Compound; System; Theory; Remark; Result
O at the (11-21)[1-100] symmetric tilt grain boundary in hcp Ru; one solute atom per 0.84 nm²; RPBE; only its sign in r2SCAN was checked against measurements; Rice-Wang change in work of separation per solute atom, solute at its most stable site on either fracture surface (negative if embrittling) -3.84 eV
isolated Cu adatom on one pseudomorphic Cu layer grown on Co(0001); -; transition-state theory on RPBE; "not checked against measurements; the added element's arrangement is assumed; only a scale, as the barrier is under 3 kT"; "single-path hopping rate in the most favourable direction at 25 °C 3.3e+11 s⁻¹; single-path hopping rate in the most favourable direction at 100 °C 4.6e+11 s⁻¹; single-path hopping rate in the most favourable direction at 250 °C 6.8e+11 s⁻¹; single-path hopping rate in the most favourable direction at 400 °C 8.3e+11 s⁻¹"
Si–O bond-breaking reaction of Si(SiH3)3-OH (a cluster representing silicon) with HF in water; plus 3 explicit H2O, etchant conc. 1 M, proceeding associatively; ωB97M-V/SMD//B3LYP-D4; "this method missed its lab check; in ωB97M-V/SMD it lies below a neighboring minimum, so is no barrier from that side"; ΔG(TS2, Si–O cleavage + 2 H transfers) vs. separated reactants at 25 °C 62.5 kJ mol⁻¹
gaseous HfEt(NMe2)2⁻; anion of: bis(dimethylamido)(ethyl)hafnium; ωB97M-V//ωB97X-D3(BJ); more diffuse functions might bind the anion more; ground-state spin multiplicity (2S + 1) 1
freestanding (001)-oriented nonpolar Pbcn Hf0.5Zr0.5O2 thin film with a thickness of 6 cation layers; hkl relative to a 5.0 Å × 5.7 Å × 5.2 Å cell, alternating Hf and Zr cation planes, each surface covered with 2 H2O per 28 Å² cell; r2SCAN+rVV10; "not checked against measurements; sensitive to the arrangement of H; the k-mesh can miss a band edge"; "ionization energy averaged over both surfaces 6.99 eV; electron affinity referenced to the mean vacuum level of the two surfaces 2.02 eV; computed bandgap (counting any surface states) 4.97 eV"
reaction CH3CH2OH* + Cl* → CH3CH2O* + HCl* on the Ir(111) surface; -; r2SCAN+rVV10//rev-vdW-DF2; the same calculation in rev-vdW-DF2 missed its lab check; barrier height from the separately adsorbed reactants 1.52 eV
a free-standing (101) film of 6 cation layers cut from tetragonal (P42/nmc) Hf0.5Zr0.5O2; indexed on a 3.6 × 3.6 × 5.2 Å cell, Hf and Zr in alternate planes, bare, doped with 1 Ge for Hf per 45 Å² cell, dopants in the second cation layer; r2SCAN on r2SCAN+rVV10 geometries; not checked against measurements; "solution energy (rutile GeO2 consumed, monoclinic HfO2 formed) 0.113 eV per Ge; ΔE_vac(doped) − ΔE_vac(undoped) with ΔE_vac taken as dopant-side face minus far face 0.10 eV"
bond scission in a free Ni(CO)(PF3) molecule to form Ni(PF3) and CO; -; B2GP-PLYP-D3(BJ)//ωB97X-D3(BJ); not checked against measurements; ΔE_diss(0 K) 2.13 eV
OH-terminated amorphous Al2O3 (7.2 OH nm⁻²); reaction O-H* + SiH3Cl → O-SiH2Cl* + H2, 1.11 nm² of surface per supercell; optB88-vdW//r2SCAN+rVV10; "r2SCAN+rVV10 missed its lab check on barriers; a higher saddle may lie on the way; one patch of a glass that a learned potential made; other bonds change too; the slab has a lower form"; apparent activation energy relative to the separated reactants 0.02 eV
P21/c-phase ZrO2 doped with tin (6.25% of cations) and containing uncompensated oxygen vacancies (3.12% of oxygen sites); relaxed lattice parameters and positions (zero stress), one Zr30Sn2O62 SQS, no configurational averaging; r2SCAN+rVV10; -; "β 98.4 deg; V per cation 34.88 Å^3"
the gas-phase dissociative ionization e⁻ + Mo(iPrCp)H → MoH⁺ + iPrCp + 2 e⁻; -; PBE0-D3(BJ)//ωB97X-D3(BJ); "not checked against measurements; a ground state's spin is unsure"; Eth (thermochemical, 0 K) 10.65 eV
Mo(110), with half a layer of O in threefold hollows (2×1); Si atom (bonded to 4 F, and to O of the surface) of intact adsorbed SiF4, coverage 0.89 per nm²; r2SCAN ΔSCF on r2SCAN+rVV10 geometries; "its lab check passed, but had no case like this; partly dissociated, with a bond stretched by over 18%; at best metastable, as a reacted form is lower"; binding energy Eb of the silicon 2p3/2 level with respect to the Fermi energy after calibration to one experimental line 103.41 eV